DFT results

| compound | space group | case | functional | remark | result |
|---|---|---|---|---|---|
| CuCdGaS3 | C2221 | - | HSE06 with spin-orbit coupling | - | ΔEg (smallest vertical gap minus band gap, HSE06 with SOC) 0.00 eV; HSE06 energy gap without minus with spin-orbit interaction 0.01 eV |
| CdAlSbTe | R3m | - | hybrid DFT (HSE06) | - | formation energy per atom -0.42 eV atom⁻¹ |
| Mg2Al2S5 | P-3m1 | - | diffusion Monte Carlo on cohesion (with LDA's fixed nodes, against r2SCAN+rVV10) | - | ΔE_coh (DMC − DFT) -0.13 eV atom⁻¹ |
| Ca(PF6)2 | P-4m2 | - | r2SCAN+rVV10 | - | magnetic moment 0.00 μB/atom |
| RbLiZn3O4 | Cm | - | AFQMC on the volume (with the RPA's size correction) | - | AFQMC bulk modulus 81.5 GPa; AFQMC equilibrium volume 12.64 Å³ per atom; AFQMC volume correction 0.2 % |
| Y2SeS2 | Immm | - | hybrid DFT (HSE06) | - | calculated Eg^dir 3.15 eV |
| Nb3Mn3C | Fd-3m | - | DFT (PBEsol) | - | bulk elastic modulus 251 GPa |
| Mn3SnC | Pm-3m | - | r2SCAN+DMFT at 600 K with a fixed double counting, paramagnetic | - | band gap of the paramagnetic state from DMFT 0.0 eV; maximum DMFT instantaneous local moment √⟨m_z²⟩ 2.90 Bohr magnetons; largest long-time local moment (z component, paramagnetic DMFT) 2.35 Bohr magnetons |
| Tl4SeI2 | Pbam | (121) surface plane | r2SCAN+rVV10 | perhaps lowered by a distortion | surface formation energy 0.26 J m-2 |
| CNS2F5 | P-1 | (11-1) surface plane | r2SCAN+rVV10 | - | surface formation energy 0.13 J m-2 |
| PbLu2S4 | Pnma | - | DFT (r2SCAN) | - | G 34 GPa; modulus of elasticity 86.9 GPa |
| CaCdTe2 | I-42d | (102) surface | r2SCAN+rVV10 | - | surface formation energy 0.41 J m-2 |
| CaZn2O3 | Immm | - | r2SCAN+rVV10 | - | G 59 GPa; modulus of elasticity 155 GPa |
| LaCuO3 | R-3c | - | r2SCAN+U | - | volumetric mass density 7.21 g/cm³; energy relative to the most stable decomposition products 14 meV atom⁻¹ |
| Fe2Ir | I4/mmm | - | DFT (r2SCAN) | - | bulk elastic modulus 221 GPa |
| Cd4TeSe3 | P-43m | - | hybrid DFT (HSE06) | - | calculated bandgap energy 1.40 eV |